Formula & Symmetry & System & Theory & Remark & Result \\
\hline
TeZn & F-43m & 1/2[1-10](111) slip, shuffle set, p = 10×10²⁰ cm⁻³ & LDA on r2SCAN geometries & not checked against measurements & γus (normal and lateral relaxation) 664 mJ/m² \\
ordered Ga0.125Al0.875N & Cm & molybdenum at an interstitial site, alloy with ordered site occupancies & G0W0 from r2SCAN + r2SCAN relaxation energies & a lower state may be missing; less sure for a partly filled d or f shell; a charge may not be stable; the host's gap may be too narrow; not converged with the cell's size; not checked against measurements & (0/-) thermodynamic transition level above the valence band edge 5.55 eV; (-/2-) thermodynamic transition level above the valence band edge 5.47 eV \\
the reaction CHOH* → HCO* + H* on Al/Ni-terminated NiAl(110) & - & - & RPBE//rev-vdW-DF2 & not checked against measurements & ΔrE for separately adsorbed species -0.60 eV \\
rhombohedral AlLaO3 & R-3c & interstitial copper (Cu_i) diffusion, path: the lowest for long-range travel, charge +1 & HSE & rough, as the host's stress is far from linear; a rival form or path lies close; an unconfirmed saddle; not checked against measurements & lowest principal component of the activation elastic dipole tensor, transition state minus the orientation average of the ground state (positive if the crystal expands) -0.3 eV; ΔP2 (ΔP1 ≤ ΔP2 ≤ ΔP3), principal values of the saddle-point elastic dipole minus the orientation-averaged ground-state dipole, positive = expansive 4.7 eV; max. principal value of the migration dipole tensor, transition state minus orientational average of the ground state (> 0 for expansion) 11.0 eV \\
aqueous-phase scission of the gallium–antimony bond in Ga(OH)2(H2O)-SbH2 (a molecular model for GaSb) by H3PO4 & - & pathway with the entering group first bound to the metal, at 1 M etchant with 3 more explicit waters & r2SCAN-D4/SMD//B3LYP-D4 & this method missed its lab check; includes the metal's uptake of water; the metal may hold too few waters & free energy of the pre-reaction complex with respect to the isolated reactants at 25 °C -32.2 kJ mol⁻¹; Gibbs free energy of the first transition state (Ga-O bond formation) relative to the separated reactants at 25 °C 2.3 kJ mol⁻¹; relative Gibbs energy of intermediate 1 (bond intact, new group other than H2O on the metal center, 25 °C, separated reactants = 0) -36.5 kJ mol⁻¹; free energy of the second transition state (2 hydrogen transfers) with respect to the isolated reactants at 25 °C 42.2 kJ mol⁻¹; relative Gibbs energy ΔG of INT2 (bond uncleaved, incoming non-water group bound to the metal, 25 °C, separated reactants as zero) 17.6 kJ mol⁻¹; ΔG(TS3, Ga–Sb cleavage) vs. separated reactants at 25 °C 31.2 kJ mol⁻¹ \\
dissociation of CH2C* into CH2* and C* on Si-terminated C49 TiSi2(021) (lattice parameters a < c < b) & - & - & optB88-vdW//rev-vdW-DF2 & not checked against measurements & ΔrE for separately adsorbed species -0.38 eV \\
amorphous InGaZnO4 generated with a cooling rate of 3 K/ps & - & Ga atom (with a share of the trapped electrons; neighbours O at 1.86, 1.98 and 2.09 Å; nearest metal Zn at 2.53 Å; 1.61 Å from the defect) at an O vacancy (charge 0; the missing O was bonded to 2 Ga and 1 Zn; nearest metals Zn at 1.4 Å, Ga at 1.6 Å, Ga at 2.6 Å, Ga at 3.2 Å and Zn at 3.5 Å) & r²SCAN & a learned potential made the glass & gain ΔNs in sphere-integrated s-state occupation, referenced to the same atom in the defect-free system 0.14 \\
amorphous In-Ga-Zn-O (In:Ga:Zn = 1:1:2) & - & O atom (bonded to 1 In and 3 Zn at 1.94 to 2.10 Å), quenched structure 1, no defects & HSE06 on r2SCAN geometries & such values missed their lab check; a learned potential made the glass & C_Q(¹⁷O) 2.04 MHz \\
(001)-oriented polar orthorhombic Hf0.5Zr0.5O2 (space group Pca2_1) between short-circuited (110)-oriented molybdenum electrodes & - & 8 cation planes thick, ordered alloy, bcc Mo strained to fit the film, abrupt single-domain model, polarization counted from cubic fluorite, with Nb in place of all the outermost cations and 1/2 O added for each outermost cation at its top interface & r2SCAN+rVV10 & not checked against measurements & difference in average electron barrier height of the two interfaces (polarization up minus down) -0.11 eV; energy difference between the two polarisation directions (upward minus downward) -0.69 J m-2; voltage on the top electrode that equalizes the depths of the two ferroelectric wells, to first order 0.68 V \\
bixbyite In2O3 & Ia-3 & interstitial Fe, charge +2, 4 unpaired electrons, no free-carrier scattering & PBEsol (partly with r2SCAN force constants) + T-matrix and Boltzmann transport & the same calculation in r2SCAN missed its lab check on dopants that give free carriers; the defect's scattering is probably a little low; leaves out scattering by the defect's spin or reorientation; may not be converged in the phonon mesh; rough, as it's largely extrapolated to long waves; rough, as an atom is too loosely held to be harmonic & κ_lat(300 K) at a defect concentration of 1×10²¹ cm⁻³ 3.45 W/(m·K) \\
polar orthorhombic (Pca21) ZrO2 with Te on 3.12% of the cation sites & - & stress-free, one quasi-random Zr31TeO64 cell, uniform polarization reversal with the polar and spacer layers swapping roles & GGA-PBEsol & the same calculation in r2SCAN+rVV10 missed its lab check; another path to the same state is lower; real films switch at far lower fields & Ec,int from the path's maximum slope, forward direction 16.4 MV/cm; Ec (intrinsic, max. path slope, backward) 16.4 MV/cm \\
gaseous BeBr2⁻ & - & doublet, anion of: beryllium dibromide & ωB97X-D3(BJ) & - & harmonic vibrational wavenumber (mode 1 of 3, in increasing order) 118 cm^-1; harmonic vibrational wavenumber (mode 2 of 3, in increasing order) 433 cm^-1; harmonic vibrational wavenumber (mode 3 of 3, in increasing order) 604 cm^-1 \\